When a two-atom system of uncharged La and Re in free space (spin treatment: unrestricted, state: lowest found) is calculated with scalar-relativistic r2SCAN, the ⟨S²⟩ at 1.5 Å is 0.00, the ⟨S²⟩ at 1.6 Å is 0.00, the ⟨S²⟩ at 1.8 Å is 2.01, the ⟨S²⟩ at 2 Å is 2.03 and the ⟨S²⟩ at 2.2 Å is 2.16.